Computed values

Task: estimate the PBEsol on HSE06 geometries result for interstitial N next to interstitial N in wurtzite GaN (space group P63mc) (charge +1, spin 1/2, about C1 symmetry, nucleus: Ga with 4 N at 1.91 to 1.95 Å, 2.73 Å from the atom with the most spin).
Answer: quadrupole coupling eQVzz/h of ⁶⁹Ga 13.9 MHz and net spin on the atom (in its Voronoi cell) 0.017 electrons